## monoclinic Hf0.5Zr0.5O2, space group P21/c, doped with magnesium (3.12% of cation sites) and containing 1.56% compensating oxygen vacancies, clamped to the polar phase's (001) plane at -2% biaxial strain, in its own lowest orientation, one quasi-random Zr16Hf15MgO63 cell
r²SCAN+rVV10 results
effective coordination number of Mg: 5.8
mean bond distance of Mg to its bonded neighbours: 2.099 Å
effective coordination number of Hf: 6.6
mean bond distance of Hf to its bonded neighbours: 2.106 Å
effective coordination number of Zr: 6.6
mean bond distance of Zr to its bonded neighbours: 2.118 Å

## monoclinic ZrO2, space group P21/c, doped with magnesium (3.12% of cation sites) and containing 1.56% compensating oxygen vacancies, clamped to the polar phase's (001) plane at +1% biaxial strain, in its own lowest orientation, one quasi-random Zr31MgO63 cell
r²SCAN+rVV10 results
effective coordination number of Mg: 5.7
mean bond distance of Mg to its bonded neighbours: 2.121 Å
effective coordination number of Zr: 6.7
mean bond distance of Zr to its bonded neighbours: 2.146 Å
effective coordination number of O: 3.4
mean bond distance of O to its bonded neighbours: 2.146 Å

## (Mg, H) co-doped rutile TiO2 (1 Ti-site Mg and 2 interstitial H in 16 f.u.), lowest arrangement found, stress-free, space group P-1
r²SCAN+rVV10 results
remark: not checked against measurements; the rutile cell can't hold a distortion that may lower it
effective coordination number of Mg: 6
largest Mg displacement magnitude u_max from ideal positions: 0.00 Å
largest O displacement magnitude u_max from ideal positions: 0.26 Å
average H–ligand bond length: 0.979 Å
shortest H bond length: 0.979 Å
effective coordination number of H: 1

## Mg-doped polar orthorhombic HfO2 (Pca2₁) with Mg on 3.12% of cation sites and charge-compensating vacancies on 1.56% of O sites, clamped to the polar phase's (001) plane at -2% biaxial strain, in its own lowest orientation, one quasi-random Hf31MgO63 cell
r²SCAN+rVV10 results
effective coordination number of Mg: 5.5
mean bond distance of Mg to its bonded neighbours: 2.105 Å
effective coordination number of Hf: 6.7
mean bond distance of Hf to its bonded neighbours: 2.125 Å
effective coordination number of O: 3.4
mean bond distance of O to its bonded neighbours: 2.124 Å

## wurtzite AlN with Mg and Hf substituting for 25% and 25% of all cations, respectively, and confined to every second (0001) plane, stress-free, Al24Mg12Hf12N48 cell
r²SCAN+rVV10 results
effective coordination number of Mg: 3.8
mean bond distance of Mg to its bonded neighbours: 2.027 Å
effective coordination number of Al: 3.8
mean bond distance of Al to its bonded neighbours: 1.933 Å
effective coordination number of Hf: 3.9
mean bond distance of Hf to its bonded neighbours: 2.022 Å

## tetragonal (P42/nmc) phase of HfO2 doped with Mg on 6.25% of cation sites, with 3.12% of the O sites vacant for charge compensation, clamped to the polar phase's (111) plane at 0% biaxial strain, in its own lowest orientation, one quasi-random Hf30Mg2O62 cell
r²SCAN+rVV10 results
remark: the tetragonal cell is distorted, and is tetragonal only on average
effective coordination number of Mg: 5.1
mean bond distance of Mg to its bonded neighbours: 2.048 Å
effective coordination number of Hf: 6.7
mean bond distance of Hf to its bonded neighbours: 2.135 Å
effective coordination number of O: 3.4
mean bond distance of O to its bonded neighbours: 2.133 Å

## rutile TiO2 with 1 Mg for Ti and 1 O vacancy in 12 formula units, lowest arrangement found, stress-free, space group Pm
r²SCAN+rVV10 results
remark: not checked against measurements
effective coordination number of Mg: 5
largest Mg displacement magnitude u_max from ideal positions: 0.12 Å
largest O displacement magnitude u_max from ideal positions: 0.17 Å

## polar orthorhombic (Pca21) ZrO2 with Mg on 6.25% of the cation sites and compensating vacancies on 3.12% of the O sites, (111) film at 0% biaxial strain, one quasi-random Zr30Mg2O62 cell
r²SCAN+rVV10 results
effective coordination number of Mg: 5.4
mean bond distance of Mg to its bonded neighbours: 2.088 Å
effective coordination number of Zr: 6.6
mean bond distance of Zr to its bonded neighbours: 2.136 Å
effective coordination number of O: 3.4
mean bond distance of O to its bonded neighbours: 2.134 Å

## Be-doped rock-salt MgO (4 Be replacing Mg in 16 formula units), one quasi-random cell, (001) film at -1% biaxial strain, space group P1
r²SCAN+rVV10 results
remark: not checked against measurements
effective coordination number of Mg: 5.8
largest Mg displacement magnitude u_max from ideal positions: 0.24 Å
largest O displacement magnitude u_max from ideal positions: 0.30 Å

## polar orthorhombic (Pca21) Hf0.5Zr0.5O2 with Mg on 3.12% of the cation sites and compensating vacancies on 1.56% of the O sites, stress-free, one quasi-random Zr16Hf15MgO63 cell
r²SCAN+rVV10 results
effective coordination number of Mg: 5.5
mean bond distance of Mg to its bonded neighbours: 2.104 Å
effective coordination number of Hf: 6.7
mean bond distance of Hf to its bonded neighbours: 2.128 Å
effective coordination number of Zr: 6.7
mean bond distance of Zr to its bonded neighbours: 2.143 Å